Calculated properties

formula, space group, method, remark, magnetization M [μ_B/atom]
Al1 Li1 S3 Zn1, P21, r²SCAN, -, 0.00
Hf2 N5 Rb1 Zr2, R-3m, r²SCAN, -, 0.00
La4Mn3O12, Cmce, r²SCAN, the magnetic order is undecided, 0.16
O7 Sr3 Zr2, I4/mmm, r²SCAN, -, 0.00
Li2ZnGeSe2S2, C2, r2SCAN+rVV10, -, 0.00
Zr24Sn7RuO64, Cm, r²SCAN, -, 0.00
Co3 Ga13 Rb2, Pmma, r2SCAN+rVV10, -, 0.00
Nb1 Ru1 Ta2, Fm-3m, r²SCAN, -, 0.00
Co1 O6 Si2, C2, r2SCAN+U, -, 0.00
Al7 Ga2 Mn8 Sn1, Cmcm, r²SCAN, -, 0.00
La1 Ru2 Si1, I41/amd, r2SCAN+rVV10, -, 0.00
As2 Ca1 Ni1, Cmcm, r²SCAN, -, 0.00
Li1 Na14, P42/mnm, r²SCAN, -, 0.00
Ba2 Ge1 Pd3, R-3m, r²SCAN, -, 0.00
copper(I) phosphate, I-42m, r²SCAN, -, 0.00
Be1 Cl12 Hf4 Zr2, P1, r2SCAN+rVV10, -, 0.00
Ba2 Cs2 O4 Sr1, P-3m1, r2SCAN+rVV10, -, 0.00
O6 Si2 W1, Pbcn, r2SCAN+U, -, 0.00
CsCu6P2, I4/mmm, r²SCAN, -, 0.00
Ag8 Cl48 Cu1 Rb15 Tb8, Fmm2, r2SCAN+rVV10, 4f moments left out, 0.00
Cd1 Co1 Rh2, Fm-3m, r²SCAN, -, 0.95
Lu4 O35 S1 Ta12, Cm, r2SCANh, -, 0.00
Mg3Rh2Pd2Bi, P4/nmm, r²SCAN, -, 0.00
Pt3Si7, Im-3m, r²SCAN, -, 0.00